First-principles data

Zn₄SnSiO₈ (I4̄, tetragonal) by r2SCAN => average electron effective mass 0.29 m_0
CaPbZr₂O₆ (P4/mmm, tetragonal) by PBE => average electron effective mass 0.63 m_0
WMoO6 (P4mm) by r2SCAN (remark: doubtful) => average electron effective mass 0.26 m_0
SnGeSi₁₄ (P4̄m2, tetragonal) by TPSS => average electron effective mass 0.27 m_0